| compound | symmetry | functional | mean Bader charge on gallium atoms [e] | mean Bader charge on boron atoms [e] | mean Bader charge on carbon atoms [e] | mean Bader charge on nitrogen atoms [e] | mean Bader charge on hydrogen atoms [e] | mean Bader charge on sulfur atoms [e] |
|---|---|---|---|---|---|---|---|---|
| monoclinic C8H12BGaIN4S2 | C2/m, no. 12 | r²SCAN+rVV10 | 0.86 | 2.06 | 0.49 | -1.39 | -0.03 | -0.21 |